First-principles data

ordered Cs0.25K0.5Li0.25Cl (Cmmm, #65) | HISS+SOC (remark: doubtful: the cell and its end members may not have kept one structure) | energy of mixing from CsK3Cl4 and CsLi3Cl4 in the Cmmm structure -2.586 meV/atom
ordered Cs0.25K0.25Li0.5Cl (Cmmm, #65) | HSE06 (remark: doubtful: the cell and its end members may not have kept one structure) | energy of mixing from CsK3Cl4 and CsLi3Cl4 in the Cmmm structure 113.7 meV/atom